Simulation summary

formula; system; theory; remark; result
amorphous InGaZnO4 generated with a cooling rate of 270 K/ps; "O atom (neighbours Ga at 1.82 Å (which has 3 O), Zn at 2.07 Å (4 O), Zn at 2.12 Å (5 O), In at 2.38 Å (6 O); 2.65 Å from the defect) at an O vacancy (charge +1; the missing O was bonded to 2 Ga and 1 Zn; nearest metals Ga at 1.8 Å, Ga at 2.0 Å, Zn at 2.5 Å, Zn at 3.1 Å and In at 3.3 Å)"; r²SCAN; "a learned potential made the glass; this form is never the stable one in HSE06"; "l = 0 component of the spin population in the atom's PAW augmentation sphere 0.004 electrons; p-orbital spin population in the atom's PAW sphere 0.079 electrons"
hydroxylated (101) surface of α-cristobalite SiO2 with 4.9 single silanol groups nm⁻²; "etch step (*NH)3SiF + CH3F(g) → (*NH)2SiF2 + *NH(CH3) (CH3F breaking the Si-N back bond; NH in place of three of the site's O neighbours), surface area of 1.63 nm² per cell"; transition-state theory on ωB97M-V//r2SCAN+rVV10; r2SCAN+rVV10 missed its lab check on barriers; "log10 of the rate of passing over the activation barrier in s⁻¹ per available site, gas reactant at 1 Torr, 25 °C -40.6; log10 of the rate of passing over the activation barrier in s⁻¹ per available site, gas reactant at 1 Torr, 250 °C -22.5; log10 of the rate of passing over the activation barrier in s⁻¹ per available site, gas reactant at 1 Torr, 600 °C -12.7; base-10 logarithm of the forward rate constant in s⁻¹ at 25 °C, with the adsorbed state as the initial state -36.3; base-10 logarithm of the forward rate constant in s⁻¹ at 250 °C, with the adsorbed state as the initial state -16.0; base-10 logarithm of the forward rate constant in s⁻¹ at 600 °C, with the adsorbed state as the initial state -5.2"
the reaction AlCl* → Al* + Cl* on Ru(0001); -; rev-vdW-DF2; this method missed its lab check; "reaction barrier measured from the adsorbed reactant 0.56 eV; energy of the activated complex relative to the reactant in the gas phase -2.50 eV"